Simulation summary

Compound & System & Functional & Remark & O K-edge XANES peak height (absolute cross section, peak 1 of 3) [Mb] & O K-edge absorption cross section at the 2nd of 3 peaks [Mb] & σ$_{abs}$ at the 3rd of 3 O K-edge peaks [Mb] \\
\hline
a-InGaZnO$_{4}$ at a low density of 5.24 g/cm³ & O atom (neighbours Zn at 1.97 Å (which has 5 O), In at 2.06 Å (5 O), In at 2.06 Å (5 O)), defect-free quenched configuration #2, spectral broadening 1 eV, measured ZnO peak used as the energy calibration standard & LAK with a full core hole on r²SCAN geometries & not checked against measurements; a learned potential made the glass & 0.81 & 0.59 & 0.37 \\